The etch step PF3(g) → F (on 2 Zn) + PF2 (on 1 O and 1 Zn) (PF3 breaking its P-F bond) on clean (10-10) face of ZnO in the wurtzite structure (1.34 nm² cell) was studied in HSE06-D3(BJ)//r2SCAN+rVV10 (remark: not checked against measurements; the path starts from an adduct; the saddle covers only a later part of the step; the saddle covers only part of the step), where its activation energy of the reverse reaction equals 0.03 eV.
a regular Al-O bond near the interface of Al2O3 on As-terminated In0.5Ga0.5As(001) (1.0 Å into the amorphous Al2O3 from interface 1, the upper As-terminated (001) face of In0.5Ga0.5As against Al2O3, total charge 0, reaction: Al-O + H2O → Al-OH + H-O) was studied in r2SCAN+rVV10 (remark: one path at one site in one model; the bonds that change differ from those named; not checked against measurements), where its activation energy of the reverse reaction equals 2.72 eV.
The reaction O-H* + SiMe2(NMe2)2 → O-SiMe2(NMe2)* + HNMe2 (first ligand exchange) on hydroxylated monoclinic HfO2(-111), with 2.3 terminal OH and 2.3 bridging OH per nm² (1.31 nm² cell) was studied in rev-vdW-DF2//r2SCAN+rVV10 (remark: r2SCAN+rVV10 missed its lab check on barriers; a higher saddle may lie on the way; a lower path may exist; other bonds change too; the barrier may be largely the molecule's release from another site), where its reverse activation energy from the adsorbed products equals 1.18 eV.
a near-interface dangling-bond defect on a Si atom bonded to three C atoms, in SiO2 on the polar (0001)/(000-1) surfaces of 4H-SiC (0.8 Å into the 4H-SiC from interface 1, the Si face, (0001), of 4H-SiC against SiO2, total charge 0, reaction: Si• + NH3 → Si-NH2 + H) was studied in HSE06 (remark: one path at one site in one model; an end point may not be fully relaxed; more than one step, with one saddle converged; not checked against measurements), where its activation energy of the reverse reaction equals 0.36 eV.
The reaction O-Ta(NMe2)4* + H → O-Ta(NMe2)3* + HNMe2 (ligand's removal by a hydrogen atom; following O-H* + Ta(NMe2)5 → O-Ta(NMe2)4* + HNMe2; the grafted Ta is bonded to one O of the surface) on α-cristobalite SiO2(101) with 4.9 single silanols per nm² (1.63 nm² cell) was studied in RPBE//r2SCAN+rVV10 (remark: not checked against measurements; other bonds change too), where its reverse activation energy from the adsorbed products equals 1.43 eV and its overall energy barrier including desorption (largest rise from any state to a later one) equals 0.36 eV.
O vacancy near the amorphous HfO2/amorphous InGaZn4O7 interface (1.8 Å into the amorphous InGaZn4O7 from interface 1, total charge +1, reaction: H in the O vacancy → the vacancy + H on a nearby anion) was studied in HISS (remark: one path at one site in one model; more than one step, with one saddle converged; the products have a lower arrangement; not checked against measurements), where its activation energy of the reverse reaction equals 1.06 eV.
Within RPBE, a regular Zn-O bond near the interface of amorphous HfO2 on amorphous InGaZnO4 (0.4 Å into the amorphous HfO2 from interface 1, total charge 0, reaction: Zn-O + H2 → Zn-H + H-O) (remark: one path at one site in one model; the products have a lower arrangement; not checked against measurements) is found to have an activation energy of the reverse reaction of 0.34 eV.
an N dangling bond (backed by two Si and one Al) near the interface of Si3N4 on the polar faces of Al0.25Ga0.75N (1.2 Å into the amorphous Si3N4 from interface 1, the metal face, (0001), of Al0.25Ga0.75N against Si3N4, total charge 0, reaction: N-H + H′2 → N-H′ + HH′) was studied in HISS (remark: one path at one site in one model; an end point may not be fully relaxed; more than one step, with one saddle converged; the path dips below its end; not checked against measurements), where its activation energy of the reverse reaction equals 1.31 eV.
Within HSE06-D3(BJ)//r2SCAN+rVV10, the reaction N-H* + MoF6 → N-MoF5* + HF (first ligand exchange) on β-phase Si3N4(0001) with surface group densities of 6.0 nm⁻² (NH2) and 6.0 nm⁻² (NH) (1.50 nm² cell) (remark: r2SCAN+rVV10 missed its lab check on barriers; a lower path may exist; other bonds change too) is found to have a reverse activation energy from the adsorbed products of 1.33 eV.
a regular Si-Si bond near the SiO2/strained-Si0.75Ge0.25(001) interface (lattice-matched in plane to Si) (1.6 Å into the Si0.75Ge0.25 from interface 1, total charge 0, reaction: Si-Si + HF → Si-F + H-Si) was studied in HSE06 (remark: one path at one site in one model; the products have a lower arrangement; not checked against measurements), where its activation energy of the reverse reaction equals 1.68 eV and its reaction energy (negative = exothermic) equals 0.46 eV.
Within r2SCAN, a near-interface Si dangling bond backed by three Si, SiO2 on Si(001), model 3 (0.8 Å into the Si from interface 2, total charge +1, reaction: Si-H + H in a bond of the channel → bare Si + H2) (remark: one path at one site in one model; the H2 is bound to the site; the same calculation in HSE06 missed its lab check) is found to have an activation energy of the reverse reaction of 0.32 eV.
Within HSE06-D3(BJ)//r2SCAN+rVV10, the reaction O-H* + InMe2(dmp) → O-InMe(dmp)* + CH4 (first ligand exchange; dmp = 3-dimethylaminopropyl) on β-phase Ga2O3(010) surface after hydroxylation, with areal densities of 5.8 nm⁻² for terminal OH and 5.8 nm⁻² for bridging OH (1.37 nm² cell) (remark: r2SCAN+rVV10 missed its lab check on barriers; a higher saddle may lie on the way; a lower path may exist; other bonds change too) is found to have a reverse activation energy from the adsorbed products of 1.69 eV.